Q: What does HSEsol give for the (11-20) surface of CaAu2Al (R-3m) (8.9 Å film)?
A: The calculated band gap is 0.0 eV.

Task: estimate the HISS+SOC result for monoclinic Ba₂Nb₂O₇ (C2/m).
Answer: calculated band gap 6.6 eV